Simulation summary

- bare TiN(100) vs. a-SiO$_{2}$, σ(OH) = 4.1 nm⁻², initial uptake of MoOF4 after the inhibitor (dimethylamino)trimethylsilane (100 Pa; a layer with a one-molecule gap in each cell wherever it stays), precursor partial pressure 10 Pa: transition-state theory on rev-vdW-DF2//r2SCAN+rVV10 (no better than guessing on published processes) (remark: this method missed its lab check on sticking probabilities; first steps on ideal surfaces, not a film's selectivity; one patch of a glass that a learned potential made; the slab has a lower form; this approach missed its lab check on selectivity) log10 of the uptake rate on TiN(100) over that on SiO2 (250 °C) 7.2